Computed values

Task: estimate the r2SCAN+rVV10 result for the reaction In(CH3)3(g) → In(CH3)2* + CH3* (dissociative adsorption; In(CH3)2 goes to the Sb atom and CH3 to the In atom) at two bonded surface atoms (bare In and bare Sb) on clean InSb(110) (1.80 nm² cell) (remark: this method missed its lab check on barriers; no saddle was found; the barrier from the intact adsorbed state is unknown).
Answer: E<sub>a</sub> (relative to the path's starting point) 0.00 eV

Q: What does rev-vdW-DF2//r2SCAN+rVV10 give for the reaction O-WF5* + HCOOH → O-WF4(O2CH)* + HF (co-reactant's ligand exchange; following O-H* + WF6 → O-WF5* + HF; the grafted W is bonded to one O of the surface) on OH-terminated α-cristobalite SiO<sub>2</sub>(101) with 4.9 OH nm⁻² as single silanols (1.63 nm² cell) (remark: r2SCAN+rVV10 missed its lab check on barriers; a higher saddle may lie on the way)?
A: The energy barrier relative to the adsorbed reactants is 1.10 eV, the transition-state energy relative to the separated reactants is 0.32 eV, the back-reaction barrier from the surface-bound products is 0.48 eV and the maximum rise in energy from any state to a later one on the full reaction and desorption profile is 1.15 eV.

Task: estimate the HSE06-D3(BJ)//r2SCAN+rVV10 with a ωB97M-V cluster correction result for the etch step (*N)2(*NH)SiCl + HF(g) + H2O(g) → (*N)2SiClF···*NH2 + H2O(g) (HF adding across the Si-N back bond (to *NH), with H2O as the proton's relay) on β-Si<sub>3</sub>N<sub>4</sub>(0001) surface with 6.0 NH<sub>2</sub> groups and 6.0 NH groups per nm² (1.50 nm² cell) (remark: r2SCAN+rVV10 missed its lab check on barriers).
Answer: activation barrier relative to the adsorbed reactants 1.85 eV, transition-state energy relative to the separated reactants 0.51 eV and reverse activation barrier measured from an intermediate state 1.06 eV

Task: estimate the HSE06-D3(BJ)//r2SCAN+rVV10 result for the reaction Ge (second layer) + Si (top layer) → Ge (top layer) + Si (second layer) (direct exchange between the top two layers; the two bonded atoms swap places directly, with no adatom or vacancy to help) on clean strained Si(001)-(2×1), ε<sub>∥</sub> = −1.5% (2.29 nm² cell) (remark: not checked against measurements; a bare dimer is flat rather than buckled in some state; its electronic state is in doubt).
Answer: reaction barrier, largest energy increase from a minimum to a saddle 1.61 eV and activation energy of the reverse step, largest rise from a minimum to a saddle 1.80 eV

Q: What does rev-vdW-DF2//r2SCAN+rVV10 give for the reaction O-ZrCl3* + H2O → O-ZrCl2(OH)* + HCl (co-reactant's ligand exchange; following O-H* + ZrCl4 → O-ZrCl3* + HCl; the grafted Zr is bonded to one O and two OH of the surface) on hydroxylated hexagonal La<sub>2</sub>O<sub>3</sub>(0001) at a coverage of 10.0 OH per nm² (1.20 nm² cell) (remark: r2SCAN+rVV10 missed its lab check on barriers; the barrier may be largely the molecule's release from another site)?
A: The activation barrier relative to the adsorbed state is 1.05 eV, the transition-state energy relative to the separated reactants is 0.18 eV, the activation energy of the reverse reaction starting from an intermediate is 0.22 eV and the maximum uphill energy along the full pathway through desorption, from any state to any later one is 1.45 eV.

Task: estimate the r2SCAN+rVV10 result for the reaction SiH4(g) → SiH3* + H* (dissociative adsorption) at two atoms of one trimer (bare As and bare As) on clean GaAs(111)B-2×2 (1.66 nm² cell) (remark: this method missed its lab check on barriers; a lower path may exist).
Answer: activation barrier relative to the adsorbed state 1.95 eV, transition-state energy relative to the separated reactants 1.72 eV and ΔE‡_overall, largest rise from any state to a subsequent one 1.95 eV

Task: estimate the rev-vdW-DF2//r2SCAN+rVV10 result for the reaction AsH2C(CH3)3(g) → AsHC(CH3)3* + H* (dissociative adsorption; AsHC(CH3)3 goes to the Ga atom and H to the Sb atom) at two bonded surface atoms (bare Ga and bare Sb) on clean GaSb (110) facet (1.58 nm² cell) (remark: r2SCAN+rVV10 missed its lab check on barriers).
Answer: activation barrier relative to the adsorbed state 1.20 eV, transition-state energy relative to the separated reactants 0.43 eV and E<sub>a</sub>,rev 0.94 eV

Task: estimate the RPBE//r2SCAN+rVV10 result for the reaction Cl* + H* → HCl(g) (recombinative desorption) at two top atoms that face each other across a trough (Al-Cl and Sb-H) on otherwise unpassivated AlSb(110) surface (1.61 nm² cell) (remark: r2SCAN+rVV10 missed its lab check on barriers; a lower path may exist; no saddle was found).
Answer: forward activation energy 0.86 eV

Task: estimate the rev-vdW-DF2//r2SCAN+rVV10 result for the ligand transfer F* + ZrCl4 → Cl* + ZrFCl3, which hands Cl to a top La atom (originally bonded to 9 F) on (0001) facet of LaF<sub>3</sub> (1.33 nm² cell) (remark: r2SCAN+rVV10 missed its lab check on barriers; a higher saddle may lie on the way; a lower path may exist).
Answer: activation barrier relative to the adsorbed state 0.50 eV, transition-state energy relative to the separated reactants -1.12 eV, energy barrier of the back reaction from the adsorbed products 0.55 eV and effective activation energy E<sub>a</sub>,eff (largest uphill climb from any state to a later one, desorption included) 1.36 eV

Q: What does r2SCAN+rVV10 give for the ligand transfer O* + SO2Cl2 → O-SO2Cl* + Cl*, which hands Cl to a top Sc atom (originally bonded to 5 O) on bare bixbyite Sc2O3(111) (1.67 nm² cell) (remark: not checked against measurements; the ligand ends on another atom)?
A: The activation barrier relative to the adsorbed state is 0.52 eV, the transition-state energy relative to the separated reactants is -0.40 eV, the reverse reaction barrier is 2.90 eV and the max_(i<j) (E<sub>j</sub> − E<sub>i</sub>) along the reaction path is 0.52 eV.

Task: estimate the RPBE//r2SCAN+rVV10 result for the ligand transfer F* + BBr3 → Br* + BFBr2, which hands Br to a top Ga atom (originally bonded to 5 F) on GaF<sub>3</sub>(01-12) at its fivefold site (2.01 nm² cell) (remark: r2SCAN+rVV10 missed its lab check on barriers; a lower path may exist; the saddle may be that of another motion).
Answer: activation barrier relative to the adsorbed state 0.04 eV, transition-state energy relative to the separated reactants 0.11 eV and energy barrier of the back reaction from the adsorbed products -0.03 eV

Q: What does RPBE//r2SCAN+rVV10 give for the reaction O-Ti(C5Me5)(OMe)2* + H2O → O-Ti(C5Me5)(OH)(OMe)* + MeOH (co-reactant's ligand exchange; following O-H* + Ti(C5Me5)(OMe)3 → O-Ti(C5Me5)(OMe)2* + MeOH; the grafted Ti is bonded to one O of the surface) on hydroxylated anatase TiO2(001), with 4.7 terminal OH per nm² (1.28 nm² cell) (remark: r2SCAN+rVV10 missed its lab check on barriers)?
A: The activation barrier relative to the adsorbed state is 0.81 eV, the transition-state energy relative to the separated reactants is 0.69 eV, the reverse barrier height with respect to the products in their adsorbed state is -0.04 eV and the maximum uphill energy along the full pathway through desorption, from any state to any later one is 0.84 eV.